First-principles data

Q: What does r²SCAN+rVV10 give for BaAgSb (P-6m2)?
A: The K0 is 46 GPa.

Q: What does r2SCAN meta-GGA give for In2NbO5 (Pc)?
A: The mean atomic volume is 13.7 Å³/atom.

Task: estimate the r2SCAN meta-GGA result for TiVO2 (P63/mmc).
Answer: bulk modulus (K) 220 GPa, elastic shear modulus 137 GPa and elastic modulus (E) 341 GPa

Task: estimate the r²SCAN+U+rVV10 result for Hg2MnF6 (P-1).
Answer: density ρ 7.41 g/cm^3 and decomposition energy (negative if stable) 27 meV atom⁻¹

Q: What does r²SCAN+rVV10 give for Cu2RuTe3 (R-3m)?
A: The density ρ is 8.44 g/cm^3, the decomposition energy (negative if stable) is 211 meV atom⁻¹, the cohesive energy per atom is 3.77 eV atom⁻¹ and the D(EF) is 0.62 per eV per atom.

Q: What does r²SCAN+rVV10 give for the (011) surface of K3BSe3 (P21/m)?
A: The surface energy per unit area is 0.28 J m-2.

Q: What does r²SCAN+U give for Cu3Ru4O12 (Im-3)?
A: The mean atomic volume is 10.5 Å³/atom.

Q: What does r2SCAN meta-GGA give for the (101) surface of Li7SbSe2 (I4/mmm)?
A: The surface energy per unit area is 0.50 J m-2.

Task: estimate the HSE06 hybrid DFT result for Zr2Sn4Ta2O13 (P1).
Answer: theoretical direct gap Eg^dir 2.63 eV

Q: What does r²SCAN+rVV10 give for Ti2AuZnSb3 (P63mc)?
A: The maximum on-site magnetic moment is 0.79 μ_B, the saturation magnetisation μ_0M_s is 0.00 T and the abs(P(EF)) is 0.00 %.

Task: estimate the r2SCAN meta-GGA result for Ca2MnAl3 (R-3m).
Answer: maximum on-site magnetic moment 3.86 μ_B, saturation magnetisation μ_0M_s 0.00 T, abs(P(EF)) 0.00 % and FM stabilisation energy against the most favourable competing order -73 meV per magnetic atom

Task: estimate the r²SCAN+rVV10 result for PbZn(OH)6 (R-3).
Answer: ΔHf -1.16 eV atom⁻¹

Q: What does r2SCAN meta-GGA give for Ca3B2N4 (Pm-3m) (no spin)?
A: The mean atomic volume is 14.1 Å³/atom.

Task: estimate the optB86b-vdW result for Sb2TeS2 (P2/c).
Answer: ΔHf -0.13 eV atom⁻¹

Task: estimate the r2SCAN meta-GGA result for the (0001) surface of NaMgScTe3 (R3m).
Answer: surface energy per unit area 0.40 J m-2

Task: estimate the r²SCAN+rVV10 result for B34O9S28 (R3).
Answer: elastic shear modulus 38 GPa and elastic modulus (E) 93 GPa